Calculated properties

Ta2VN5 (Cmcm, No. 63); r2SCAN; heat of formation -1.02 eV/atom
ScZr2N2S2 (R-3m, No. 166), spin-orbit: if heavy; anisotropic Eliashberg theory in r2SCAN; anisotropic Eliashberg T_c (r2SCAN, with any spin-orbit correction) 0.4 K
ScW3Re (R3m); r2SCAN; theoretical E_g 0.00 eV
K5CaGeO4(PO4) (P2_1, No. 4); HSE06; net magnetization 0.00 Bohr magnetons per atom
Re3Ru2OsB9 (P6_3mc, No. 186); r2SCAN; average volume per atom 9.5 Å3/atom
Pt5Te6 (R-3m, No. 166); r2SCAN+D4; B_0 61 GPa
MnIrO4 (Cmmm), double counting: following, bands: r2scan, kelvin: 600; r2SCAN+DMFT at 600 K (remark: with mostly assumed scattering); DMFT power factor in the paramagnetic state at 600 K 0.1 μW/(cm K²); paramagnetic DMFT electronic thermal conductivity at 600 K 6.5 W/(m K)
Zn2Pt2SnO8 (Cmc2_1, No. 36); r2SCAN; heat of formation -1.19 eV/atom
ZnInSe2 (P3m1, No. 156); r2SCAN; average volume per atom 27.3 Å3/atom
CaSO4 (I-42m); r2SCAN+rVV10; modulus of elasticity in shear 36 GPa; Young's modulus E 92 GPa [experiment: CaSO4 (anhydrite, Cmcm): shear modulus 29.1 GPa (isotropic polycrystal average), Young's modulus 79 GPa]
ZrNbMoO6(AsO4) (P4_2, No. 77), carriers: holes; HSE06 with spin-orbit coupling where it matters, averaged at 300 K, over all directions; average effective mass of holes with the HSE06 hybrid functional 0.60 mₑ
TlSbSeS (P-1); a photodiode's simulation (drift-diffusion, with HSE06's gap and AMSET on r2SCAN's bands); photodiode saturation current density 1872.3 A/cm²; quantum efficiency under 580 nm illumination 100 %
cubic indium monoarsenide (F-43m, No. 216); rev-vdW-DF2; density 5.43 g/cm^3; energy relative to the most stable decomposition products -169 meV per atom [experiment: density 5.668 g/cm³ (zinc-blende, X-ray density from lattice constant)]
Mg5Hg2Ga (I4/mcm, No. 140); r2SCAN; density 5.98 g/cm^3; energy relative to the most stable decomposition products 20 meV per atom; cohesive energy per atom 1.73 eV/atom; DOS at the Fermi level 0.34 per eV per atom
SbI2 (Fd-3m, No. 227); r2SCAN+rVV10; average volume per atom 49.4 Å3/atom
(20-21)-oriented SrPtAg4 surface (P-6m2, No. 187); PBEsol; surface energy per unit area 1.04 J/m2
bismuth orthoniobate (C2/c, No. 15), gap: HSE06, wavelength: 450, thickness: 500; r2SCAN with independent particles and HSE06's gap, at 450 nm; refractive index n at 450 nm (below the direct band gap) 2.60; birefringence at 450 nm (if below the direct band gap) 0.247
(0 0 1)-oriented Pr4BiPdSe3 surface (Amm2, No. 38); r2SCAN+rVV10; surface energy per unit area 0.71 J/m2
Os3IrSi4 (R3, No. 146); r2SCAN (remark: the magnetic order is undecided); net magnetization 0.11 Bohr magnetons per atom
lanthanum tungsten nitride (R3c, No. 161), temperature: 300; r2SCAN; c-axis lattice thermal conductivity at 300 K from the Boltzmann transport equation with r2SCAN 6.86 W/(m K)
AgSe (Pa-3, No. 205), temperature: 300, bands: hse06, carriers: holes, doping: 19; r2SCAN's bands fitted to HSE06's (with spin-orbit coupling); HSE06 band gap of the underlying bands, including spin–orbit coupling 1.86 eV
cubic arsenious oxide; HSE06 with spin-orbit coupling where it matters, over all directions; effective mass of electrons 1.76 mₑ
(10-17)-oriented V3ON surface (R-3, No. 148); r2SCAN; WF 3.81 eV
Sc2MoN4 (Fd-3m, No. 227), temperature: 300; Boltzmann equation in r2SCAN; r²SCAN-calculated mean κ_ph at 300 K 16.4 W/(m K); minimum over directions of the lattice thermal conductivity κ_l at 300 K from r2SCAN Boltzmann transport 16.38 W/(m K); max-to-min anisotropy ratio of the phonon thermal conductivity at 300 K from r²SCAN BTE calculations 1.00; mean relative phonon linewidth at 300 K (BTE, r2SCAN) 1.82 %; r2SCAN BTE coherent share of κ_lat at 300 K 2.94 %